According to r²SCAN+rVV10, a neutral Te atom on Si's site in H-covered Si(001)-2×1, strained by −3.0% in its plane (2.22 nm² cell) (remark: this method missed its lab check; includes a rearrangement of the surface) has a segregation energy from the ninth atomic layer to the third atomic layer (under a dimer row) (negative if favourable) of -0.38 eV. At the HSE06-D3(BJ)//r²SCAN+rVV10 level, a neutral Pb atom on Si's site in clean Si(001)-2×1 covered by a two-atomic-layer Ge overlayer (cell cross-section 2.36 nm² parallel to the surface) (remark: r2SCAN+rVV10 missed its lab check; includes a rearrangement of the surface) shows a segregation energy from the ninth atomic layer to the third atomic layer (under a dimer row) (negative if favourable) of -0.31 eV.